Calculated properties

compound	space group	theory	remark	heat of formation [eV per atom]
Pd6Se	R-3m	SCAN	doubtful: it includes the strain energy of another functional's geometry	-0.03
SnAl5Rh2Y6Ge4	Amm2	DFT (r2SCAN)	-	-0.93